First-principles data

At the r²SCAN+rVV10 level, Cs2PdI6 (space group I4/mmm) shows a mean electron mass of 0.19 electron masses.
At the a learned potential, which relaxed it where DFT didn't level, Ba3BO3 (space group P63/m) shows a volume, as a learned potential alone relaxes it of 25.44 Å³ per atom, a formation energy, as a learned potential alone relaxes it of -2.210 eV per atom and an energy above rivals, as a learned potential alone relaxes it of 327 meV per atom.
According to HSE06, Hg4As2ICl (space group Pmma) has a calculated least direct gap of 1.35 eV.
At the HSE06 level, NaScSe2 (space group R-3m) shows a calculated least direct gap of 3.05 eV.